SrNi3Rh4O12 (Im-3) was studied in r2SCAN+U, where its density of electronic states at ε_F equals 0.36 per eV per atom.